Computed values

Compound & Space group & Case & Method & Remark & Result \\
\hline
Sc6Al2N & Fm-3m, No. 225 & - & DFT-PBEsol & - & density of states within about 0.4 eV of the Fermi level 0.806 states/eV per atom \\
Ga3AlAs4 & P-4m2 & S substituting for As (next to 2 Al and 2 Ga), 1 in 16 & SOGGA & doubtful & substitution energy 0.07 eV \\
VNi2Si3 & R3m, No. 160 & germanium dopant on a silicon site (site 2 of 3), 1 out of 12 & DFT-r2SCAN & - & lattice constant a 3.781 Å; lattice constant c 19.37 Å; mean distance from the doped site to its 4 nearest neighbours 2.373 Å; change in volume per atom 1.064 % \\
(100) BaAuNiSn2 surface & P4/nmm, No. 129 & d_slab = 4.7 Å & DFT-r2SCAN & doubtful & density of states within about 0.2 eV of the Fermi level 0.422 states/eV per atom \\